hydrolytic cleavage of the silicon–carbon bond in Si(OH)F<sub>2</sub>-CH<sub>2</sub>SiH<sub>3</sub> (a molecular model for SiC or SiCO) by liquid water, associative mechanism, in pure water, 3 extra water molecules treated explicitly by PBE0-D3(BJ)/SMD//B3LYP-D4 (remark: this method missed its lab check) → Gibbs energy of the reactant complex relative to the separated reactants (25 °C) 7.2 kJ/mol, Gibbs energy of the intermediate relative to the separated reactants (adduct, 25 °C) 35.9 kJ/mol, Gibbs energy of the second transition state relative to the separated reactants (Si-C breaks and 2 H transfers, 25 °C) 158.8 kJ/mol, Gibbs energy of the product complex relative to the separated reactants (25 °C) -62.0 kJ/mol
aqueous cleavage of the Si-O bond of SiH2(OSiH3)-OSiH3 (a cluster model of hydrogen silsesquioxane) by acid hydrolysis with H3O⁺, 3 extra explicit H2O, [etchant] = 1 M, associative pathway by ωB97M-V/SMD//B3LYP-D4 (remark: this method missed its lab check; probably too high, as the hydronium must stay beside the bond) → Gibbs energy of the reactant complex relative to the separated reactants (25 °C) 42.2 kJ/mol, Gibbs energy of the first transition state relative to the separated reactants (Si-O forms and H transfer, 25 °C) 80.2 kJ/mol, Gibbs energy of the intermediate relative to the separated reactants (adduct, 25 °C) 68.7 kJ/mol, Gibbs energy of the second transition state relative to the separated reactants (Si-O breaks and H transfer, 25 °C) 81.5 kJ/mol, Gibbs energy of the product complex relative to the separated reactants (25 °C) 53.3 kJ/mol
Si-C bond breaking by F⁻ in the water-solvated SiF<sub>3</sub>-CH<sub>3</sub> cluster model of a low-dielectric-constant organosilicate, no further explicit waters, etchant at 1 mol/L, associative path by PBE0-D3(BJ)/SMD//B3LYP-D4 (remark: this method missed its lab check; with so few waters the separated reactants lie too high, so the etchant seems too reactive) → Gibbs energy of the reactant complex relative to the separated reactants (25 °C) 15.1 kJ/mol, Gibbs energy of the intermediate relative to the separated reactants (adduct, 25 °C) -80.2 kJ/mol
the aqueous oxidation of the Si-Si bond of SiH(GeH3)2-SiH3 (a cluster model of SiGe) by peracetic acid, 3 further explicit waters, etchant at 1 mol/L, one-step oxidation by LC-ωPBE-D3(BJ)/SMD//B3LYP-D4 (remark: this method missed its lab check) → Gibbs energy of the reactant complex relative to the separated reactants (25 °C) 20.1 kJ/mol, Gibbs energy of the transition state relative to the separated reactants (2 Si-O bonds form, Si-Si breaks, O-O breaks and 2 H transfers, 25 °C) 131.4 kJ/mol, Gibbs energy of the product complex relative to the separated reactants (25 °C) -454.1 kJ/mol